Calculated properties

Compound & System & Functional & Remark & Bond length N-Al [Å] & Bond length N-Ta (to the adsorbate) [Å] & Shortest hydrogen-bond length from H to its acceptor (accepted from N) [Å] \\
\hline
NH2/H-terminated AlN(10-10) (one NH2 on each top-layer Al, one H on each top-layer N) & surface N atom (bonded to Al, and to Ta of the adsorbate; accepting 2 H bonds from N; level with the adsorbate-free surface's top heavy atom) beside the adsorbed product of the step N-H* + N-Ta(NH2)4* → (N)2Ta(NH2)3* + NH3 (earlier: TaCl5 binds at N-H and loses Cl as HCl, then NH3 replaces the grafted group's Cl with NH2, releasing HCl (four times)), adsorption density 1.08 nm⁻² & r2SCAN+rVV10 & one NH2 had gained or lost an atom beforehand, which the equation doesn't show; the product may have lower forms & 1.81 & 1.80 & 2.24 \\